First-principles data

With r2SCAN, we obtain for Bi substituting for In (Bi<sub>In</sub>) in CsCl-type InRh (space group Pm-3m, cubic) (1 in 16) a density of states within about 0.4 eV of the Fermi energy of 0.566 states/eV per atom.
With r2SCAN+rVV10, we obtain for neutral Zr on the Hf site (Zr<sub>Hf</sub>) (next to 1 C and 5 N) in CHfNZr (space group P4mm, tetragonal) (48-atom cell) a density of states within about 0.4 eV of the Fermi energy of 0.224 states/eV per atom.
Calculations on neutral Mo on the Ta site (Mo<sub>Ta</sub>) (site 2 of 4) in MoTa<sub>7</sub> (space group P2/m, monoclinic) (32-atom cell) with r2SCAN+SOC yield a density of states within about 0.4 eV of the Fermi energy of 1.139 states/eV per atom.
With HSE06, we obtain for Ge substituting for As (Ge<sub>As</sub>) in AsCu<sub>3</sub>Pd<sub>4</sub> (space group I4/mmm, tetragonal) (1 in 4) a density of states within about 0.4 eV of the Fermi energy of 0.283 states/eV per atom.